Computed values

According to r2SCAN meta-GGA, MgCd5Te6 (C222) (+3% shear strain between [010] and [001]) (remark: without LO-TO splitting) has a highest Γ-point phonon frequency of 248 cm-1. According to r2SCAN meta-GGA, Mg<sub>4</sub>PdTl (No. 97) (remark: without LO-TO splitting) has a highest Γ-point phonon frequency of 258 cm-1. At the DFT (PBEsol) level, CaLaAu4 (Imm2) (remark: without LO-TO splitting) shows a highest Γ-point phonon frequency of 183 cm-1. At the r2SCAN meta-GGA level, L12 NbRh<sub>3</sub> ((110)-plane biaxial strain: -3%) (remark: without LO-TO splitting) shows a highest Γ-point phonon frequency of 265 cm-1. According to r2SCAN meta-GGA, MgZnSSe (P-4m2) (remark: without LO-TO splitting) has a highest Γ-point phonon frequency of 385 cm-1. According to r2SCAN meta-GGA, Cs2PdH4 (P42/mnm) (+3.6% uniaxial strain along [001]) (remark: without LO-TO splitting) has a highest Γ-point phonon frequency of 1865 cm-1. According to r2SCAN meta-GGA, HfZr<sub>5</sub>Rh<sub>4</sub>Cu<sub>2</sub> (No. 107) ((110)-plane biaxial strain: +4.5%) (remark: without LO-TO splitting) has a highest Γ-point phonon frequency of 232 cm-1. At the r2SCAN meta-GGA level, SnGe<sub>6</sub>Si (No. 82) (remark: without LO-TO splitting) shows a highest Γ-point phonon frequency of 373 cm-1.